CCSD(T)//ωB97X-D3(BJ) gives the electron-induced heterolytic cleavage RuOBr2 → RuOBr⁺ + Br⁻ in the gas phase (remark: not checked against measurements; some of this molecule's thresholds have a large triples correction; a ground state's spin is unsure; spin-contaminated) a thermochemical threshold Eth(0 K) of 8.69 eV.

RPBE//rev-vdW-DF2 predicts that MoO(NH3)* dissociation to MoO* + NH3* on β-Mo2N(001) (Mo/N termination) has a reaction barrier measured from the adsorbed reactant of 1.18 eV.

DD-RSH-CAM predicts that interstitial Cu in wurtzite CdS [P63mc] (remark: a lower state may be missing; this method missed its lab check) has a maximum stable charge state of 2 e and a minimum stable charge q_min of 0.00 e.

DFT-PBEsol predicts that randomly placed O atoms on N sites in ZrN [Fm-3m] (5.8 per 100 lattice sites, or 12% of the N sites) has a typical O–O nearest-neighbor distance of 3.18 Å, a typical separation of O from its nearest N neighbour of 3.18 Å, a typical separation of O from its nearest Zr neighbour of 2.29 Å, a typical N–N nearest-neighbor distance of 3.20 Å, a typical separation of N from its nearest Zr neighbour of 2.23 Å and a typical Zr–Zr nearest-neighbor distance of 3.16 Å.

DFT-r2SCAN gives an O atom (bonded to 2 Ga and 1 Zn; 2.76 Å from the defect) at interstitial H (charge -1; as H on metal; nearest metals Ga at 1.5 Å, Zn at 2.5 Å, In at 2.5 Å, Ga at 3.0 Å and Zn at 3.4 Å) in In-Ga-Zn oxide (amorphous, 1:3:2 metal atomic ratio) (remark: not checked against measurements; a learned potential made the glass; usually not the lowest form at this charge; without the cell's charged background, about 0.2 eV higher per unit of positive charge; with the core hole its sign may differ) an initial-state contribution to the O 1s binding energy shift from the average over O atoms in the defect-free film of -0.13 eV and an initial-state O 1s core-level binding energy shift relative to the same atom in the defect-free structure of -0.22 eV.

transition-state theory on r2SCAN+rVV10 (no better than guessing on published processes) predicts that the initial uptake of tricarbonyl(2,3-dimethylbutadiene)ruthenium after the inhibitor trimethoxy(propyl)silane (100 Pa; a full layer wherever it stays) on bare TiN(100) versus amorphous Si3N4 with 4.3 NH2 and 4.3 NH per nm² (precursor at 10 Pa) (remark: this method missed its lab check on sticking probabilities; first steps on ideal surfaces, not a film's selectivity; one patch of a glass that a learned potential made; the limits are for a further step that takes 1 s or no time; the slab has a lower form; this approach missed its lab check on selectivity) has a lower limit of log10(uptake rate on TiN(100) / uptake rate on Si3N4) at 150 °C of -5.6 and an upper limit of the common logarithm of the ratio of the uptake rate on the (100) surface of TiN to that on Si3N4 at 150 °C of -1.3.

r2SCAN-D4/SMD//B3LYP-D4 gives Si–N bond cleavage by aqueous NH2O⁻ in the silicon nitride cluster model Si(NH2)2(OH)-NHSiH3 (3 further explicit waters, etchant at 1 mol/L, associative path) (remark: this method missed its lab check) a G_rel of the reactant complex (RC) at 25 °C, with the infinitely separated reactants set to zero of -14.1 kJ mol⁻¹, a Gibbs energy of activation Δ‡G for TS1 measured from the isolated reactants (formation of the Si-O bond, 25 °C) of 33.1 kJ mol⁻¹, a G(first intermediate, adduct) − G(separated reactants) at 25 °C of 10.4 kJ mol⁻¹, a Gibbs free energy change from the isolated reactants to the second transition state (hydrogen transfer) at 25 °C of 41.0 kJ mol⁻¹, a G_rel of intermediate 2 (adduct, 25 °C, reference: reactants at infinite separation) of 44.2 kJ mol⁻¹ and a free energy of the product complex with respect to the isolated reactants at 25 °C of -25.3 kJ mol⁻¹.

LAK on r2SCAN geometries gives an O atom (bonded to 2 Ga and 2 Zn; 2.93 Å from the defect) at an O vacancy holding one H (charge +1; as H on metal; the missing O was bonded to 2 Ga and 2 Zn; nearest metals Ga at 1.7 Å, Zn at 2.5 Å, Zn at 2.7 Å, Zn at 3.4 Å and Ga at 3.6 Å) in a-GaZnO (Ga:Zn = 1:2) (remark: such values missed their lab check; a learned potential made the glass; includes a lasting rearrangement of the glass) a nuclear quadrupole coupling constant C_Q of ¹⁷O of 2.55 MHz.